Calculated properties

r2SCAN run on Ti3Au3C2 (R-3m) finished: crystallographic density Dx = 11.26 g cm⁻³, energy relative to competing phases = -10 meV per atom, crystal binding energy relative to isolated atoms = 5.63 eV/atom, DOS at the Fermi level = 0.34 per eV per atom
r2SCAN run on yttrium osmium silicide Y2Os3Si5 (Pnnm, #58) finished: crystallographic density Dx = 9.07 g cm⁻³, energy relative to competing phases = -44 meV per atom, crystal binding energy relative to isolated atoms = 6.39 eV/atom, DOS at the Fermi level = 0.15 per eV per atom
r2SCAN+rVV10 run on lanthanum carbide LaC6 (P6_3/mmc, #194) finished: crystallographic density Dx = 4.53 g cm⁻³, energy relative to competing phases = 9 meV per atom, crystal binding energy relative to isolated atoms = 7.37 eV/atom, DOS at the Fermi level = 0.23 per eV per atom
r2SCAN run on AgMgZnAlO4 (Pc) finished: crystallographic density Dx = 4.90 g cm⁻³, energy relative to competing phases = 86 meV per atom, crystal binding energy relative to isolated atoms = 4.78 eV/atom
r2SCAN+rVV10 run on nickel tin bromide Ni2SnBr6 (P-31c, #163) finished: crystallographic density Dx = 4.80 g cm⁻³, energy relative to competing phases = 82 meV per atom, crystal binding energy relative to isolated atoms = 3.12 eV/atom
r2SCAN+rVV10 run on magnesium mercury telluride MgHg4Te5 (I-4m2, #119) finished: crystallographic density Dx = 7.06 g cm⁻³, energy relative to competing phases = 7 meV per atom, crystal binding energy relative to isolated atoms = 2.06 eV/atom
r2SCAN run on beta-AgI (P6_3mc, #186) finished: crystallographic density Dx = 5.48 g cm⁻³, energy relative to competing phases = -82 meV per atom, crystal binding energy relative to isolated atoms = 2.37 eV/atom [experiment: density 5.68 g/cm³ (iodyrite); AgI (phase not stated): cohesive energy 109 kcal/mol]
r2SCAN run on neodymium nickel sulfide Nd2Ni2S (R-3m, #166) finished: crystallographic density Dx = 6.93 g cm⁻³, energy relative to competing phases = -3 meV per atom, DOS at the Fermi level = 0.48 per eV per atom
r2SCAN+rVV10 run on HfTaSe4 (P2/m) finished: crystallographic density Dx = 7.92 g cm⁻³, energy relative to competing phases = 23 meV per atom, crystal binding energy relative to isolated atoms = 5.52 eV/atom, DOS at the Fermi level = 0.24 per eV per atom
r2SCAN run on yttrium bismuth antimonide Y2BiSb (R-3m, #166) finished: crystallographic density Dx = 6.87 g cm⁻³, energy relative to competing phases = 1 meV per atom, crystal binding energy relative to isolated atoms = 4.53 eV/atom, DOS at the Fermi level = 0.11 per eV per atom
r2SCAN run on Cu4Te2SCl (I-42m) finished: crystallographic density Dx = 5.60 g cm⁻³, energy relative to competing phases = 12 meV per atom, crystal binding energy relative to isolated atoms = 3.31 eV/atom, DOS at the Fermi level = 0.43 per eV per atom
r2SCAN run on BeSnN2 (Pna21) finished: crystallographic density Dx = 5.91 g cm⁻³, crystal binding energy relative to isolated atoms = 4.62 eV/atom
r2SCAN+D4 run on platinum telluride PtTe4 (P4/nbm, #125) finished: crystallographic density Dx = 8.39 g cm⁻³, energy relative to competing phases = 450 meV per atom, DOS at the Fermi level = 0.75 per eV per atom
r2SCAN run on Ti-Rh compound TiRh11 (P-3m1, #164) finished: crystallographic density Dx = 11.83 g cm⁻³, energy relative to competing phases = 5 meV per atom, crystal binding energy relative to isolated atoms = 5.61 eV/atom, DOS at the Fermi level = 1.00 per eV per atom
r2SCAN run on B11 TiAg finished: crystallographic density Dx = 7.55 g cm⁻³, energy relative to competing phases = -11 meV per atom, crystal binding energy relative to isolated atoms = 3.83 eV/atom, DOS at the Fermi level = 0.33 per eV per atom
r2SCAN run on CrSb2O6(SO4)2 (R-3, #148) finished: crystallographic density Dx = 4.23 g cm⁻³, energy relative to competing phases = 131 meV per atom, crystal binding energy relative to isolated atoms = 4.14 eV/atom
r2SCAN+rVV10 run on potassium titanium oxide KTi5O4 (P6_3mc, #186) finished: crystallographic density Dx = 4.73 g cm⁻³, energy relative to competing phases = 80 meV per atom, crystal binding energy relative to isolated atoms = 5.94 eV/atom, DOS at the Fermi level = 0.22 per eV per atom
r2SCAN run on LaVO3 (Pnma) finished: crystallographic density Dx = 6.56 g cm⁻³, energy relative to competing phases = -52 meV per atom, crystal binding energy relative to isolated atoms = 6.72 eV/atom
r2SCAN run on Ag3ReO4Te (P213) finished: crystallographic density Dx = 6.21 g cm⁻³, energy relative to competing phases = 44 meV per atom, crystal binding energy relative to isolated atoms = 4.22 eV/atom
r2SCAN+rVV10 run on K3Co2Se3F (Amm2) finished: crystallographic density Dx = 3.37 g cm⁻³, crystal binding energy relative to isolated atoms = 3.47 eV/atom
r2SCAN run on Ag2GaBO4 (I-4, #82) finished: crystallographic density Dx = 6.65 g cm⁻³, energy relative to competing phases = 77 meV per atom, crystal binding energy relative to isolated atoms = 4.74 eV/atom
r2SCAN+rVV10 run on rock-salt YTe finished: crystallographic density Dx = 6.22 g cm⁻³, crystal binding energy relative to isolated atoms = 4.97 eV/atom, DOS at the Fermi level = 0.561 per eV per atom
r2SCAN run on Ti2TaC2Sb2 (R-3m, #166) finished: crystallographic density Dx = 7.62 g cm⁻³, crystal binding energy relative to isolated atoms = 6.07 eV/atom, DOS at the Fermi level = 0.491 per eV per atom
r2SCAN+rVV10 run on ScAl2Se4 (P-3m1) finished: crystallographic density Dx = 4.07 g cm⁻³, energy relative to competing phases = 86 meV per atom, crystal binding energy relative to isolated atoms = 4.43 eV/atom, DOS at the Fermi level = 0.32 per eV per atom
r2SCANh run on AuGa15As15I (Cm, #8) finished: crystallographic density Dx = 5.56 g cm⁻³, energy relative to competing phases = 68 meV per atom
PBEsol run on zirconium telluride Zr2Te (P4/nmm, #129) finished: crystallographic density Dx = 7.33 g cm⁻³, energy relative to competing phases = 111 meV per atom, DOS at the Fermi level = 0.35 per eV per atom
r2SCAN run on CuBO2 (I-42d, #122) finished: crystallographic density Dx = 5.51 g cm⁻³, energy relative to competing phases = 232 meV per atom, crystal binding energy relative to isolated atoms = 5.54 eV/atom
r2SCAN+rVV10 run on Ta2BSe2 (R-3m, #166) finished: crystallographic density Dx = 9.90 g cm⁻³, energy relative to competing phases = 13 meV per atom, crystal binding energy relative to isolated atoms = 6.59 eV/atom, DOS at the Fermi level = 0.30 per eV per atom
PBEsol run on Sc-Zr-Mo compound Sc17Zr18Mo (P312, #149) finished: crystallographic density Dx = 5.13 g cm⁻³, energy relative to competing phases = 52 meV per atom, DOS at the Fermi level = 1.30 per eV per atom
r2SCAN run on BaSr3Ga2Nb2O12 (Ibam, #72) finished: crystallographic density Dx = 6.10 g cm⁻³, energy relative to competing phases = 3 meV per atom, crystal binding energy relative to isolated atoms = 5.97 eV/atom
PBEsol run on L12 Pt3Sn finished: crystallographic density Dx = 18.18 g cm⁻³, energy relative to competing phases = -72 meV per atom, DOS at the Fermi level = 0.32 per eV per atom
r2SCAN+rVV10 run on SrGeOSe2 (P2_12_12_1, #19) finished: crystallographic density Dx = 4.38 g cm⁻³, energy relative to competing phases = 50 meV per atom, crystal binding energy relative to isolated atoms = 4.46 eV/atom [experiment: density 4.6 g/cm³ (orthorhombic, calculated from X-ray cell)]